{"formula": "Pt₂RhFe", "sg": "Cmmm", "xc": "DFT-r2SCAN", "electronic density of states N(EF) with SO coupling [per eV per atom]": 0.83, "cohesive energy with SOC [eV/atom]": 5.26}
{"formula": "Pd₆Ba₂BSb", "sg": "R3̄m", "xc": "DFT-r2SCAN", "electronic density of states N(EF) with SO coupling [per eV per atom]": 0.45}
{"formula": "IrSrO₃", "sg": "Cmcm", "xc": "DFT-r2SCAN", "electronic density of states N(EF) with SO coupling [per eV per atom]": 0.38}
{"formula": "GaIn₃Pt₂Sc₂", "sg": "Cm", "xc": "DFT-r2SCAN", "electronic density of states N(EF) with SO coupling [per eV per atom]": 0.39}